Simulation summary

compound  symmetry  case  theory  remark  result
bare Co(0001)  -  reaction [C5H7O2]* + Hf(NMe2)4 → NMe2* + [C5H7O2]Hf(NMe2)3* (Hf(NMe2)4 = tetrakis(dimethylamido)hafnium) at a full inhibitor layer of acetylacetone (enol) (bound by Hacac → C5H7O2* + ½ H2; 2.7 per nm²), less one molecule per cell,, 1.47 nm² cell  r2SCAN+rVV10  not checked against measurements  reaction energy to the adsorbed products, relative to the separated reactants -0.80 eV
cubic Y2O3  Ia-3, #206  aluminum interstitial defect  DD-RSH-CAM  a lower state may be missing; the host's gap may be too wide; this method missed its lab check  trap level E_t − E_v (3+/2+) 5.28 eV; trap depth E_c − E_t (3+/2+) 1.80 eV; trap level E_t − E_v (2+/0) 6.01 eV; trap depth E_c − E_t (2+/0) 1.07 eV
non-crystalline SiO2  -  reaction Si-O + H2S → Si-SH + H-O of one molecule with one Si-O bond, at one 1.64 Å bond picked for a low transition state, with the attacked Si bonded to 4 O, and the leaving O to 2 Si at an angle of 128° to the bond  rev-vdW-DF2 on r2SCAN+rVV10 geometries  barely checked against measurements; a learned potential made the glass; probably about 0.2 eV too low, to judge by coupled cluster on molecules  barrier height ΔE‡ relative to the infinitely separated molecule and glass 0.95 eV; activation energy relative to the molecule's lowest-energy state next to the bond 1.26 eV
pristine Cu(111)  -  ordered monolayer of the carboxylic acid C13H10O2 (R-COOH → RCOO* + ½ H2, R = biphenyl-4-yl), 5.21 molecules per nm², 2 per cell  optB88-vdW on rev-vdW-DF2 geometries  not checked against measurements  per-molecule reaction energy ΔE_r (from the uncoated surface and gaseous reactant, ΔE_r < 0 favorable) -1.52 eV
polar o-Hf0.5Zr0.5O2 with 6.25% of the cations replaced by Sc and 1.56% of the O sites left vacant as compensation  -  (111) film at +3% biaxial strain, one quasi-random Hf15Zr15Sc2O63 cell  DFT-LDA  not checked against measurements  average low-frequency dielectric constant at constant strain 28.8; out-of-plane static dielectric constant at fixed strain 28.3; tr(ε_∞)/3 5.26; ε_aa(0) at fixed strain, a being the long axis 22.0; clamped static relative permittivity along b 29.9; κ along the polar axis c (static, fixed strain) 34.7
gaseous C2F2  -  name: difluoroacetylene  PBE0-D3(BJ)//ωB97X-D3(BJ)  not checked against measurements  anion vertical detachment energy 2.20 eV
gaseous NiHBr⁻  -  doublet, anion of: bromohydridonickel  ωB97X-D3(BJ)  -  mode 1 harmonic frequency (4 modes sorted low to high) 246 cm^-1; mode 2 harmonic frequency (4 modes sorted low to high) 446 cm^-1; mode 3 harmonic frequency (4 modes sorted low to high) 448 cm^-1; mode 4 harmonic frequency (4 modes sorted low to high) 1716 cm^-1
otherwise H-covered 4H-SiC(000-1) with bilayer steps  -  reaction C2H2(g) → C2H2* (addition to dangling bonds; one C atom bonds to each site) at two neighbouring atoms of a step's edge (bare Si and bare Si), 2.62 nm² cell  HSE06-D3(BJ)//r2SCAN+rVV10  r2SCAN+rVV10 missed its lab check on barriers; a spin crossing wasn't calculated; a structure isn't fully relaxed; its electronic state is in doubt  E_a from an intermediate 0.14 eV; ΔE‡ measured from the infinitely separated reactants -0.18 eV; activation energy of the reverse reaction 4.16 eV; energetic span of the reaction path (largest rise from any state to a later one) 0.14 eV
amorphous InGaZnO4 (a-InGaZnO4)  -  Zn atom (bonded to 4 O; 2.44 Å from the defect) at interstitial H (charge -1; as a hydroxyl; nearest metals Zn at 2.4 Å, Zn at 2.4 Å, Zn at 2.5 Å, In at 2.7 Å and Ga at 2.8 Å)  LAK on r2SCAN geometries  such values missed their lab check; a learned potential made the glass; metals trap two of the electrons, and in HSE06 such forms are almost never as stable as charge +1; includes a lasting rearrangement of the glass  electric quadrupole interaction constant C_Q(⁶⁷Zn) 18.7 MHz
the gas-phase reaction WO2I2 → WO2I + I  -  -  RPBE//PBE0-D3(BJ)  not checked against measurements  Δ_rH(298 K) 288.0 kJ mol⁻¹
aqueous species AuBr2(H2O)2⁺  -  square planar, singlet  ωB97M-V/SMD//B3LYP-D4 with no outer waters  -  IAO charge on Au 1.17 e; mean IAO ligand charge ⟨q(Br)⟩ -0.30 e; IAO group charge averaged over the water ligands 0.21 e; highest IAO charge on any H atom 0.464 e
breaking of the Si-O bond in Si(OH)3-OH with H2F3⁻ as the aqueous etching species  -  3 further explicit waters, etchant at 1 mol/L, an alternative to the lowest path found, associative path  ωB97M-V/SMD//B3LYP-D4  this method missed its lab check  effective activation Gibbs energy at 25 °C (maximum rise above the lowest preceding minimum, reactants included) 48.5 kJ mol⁻¹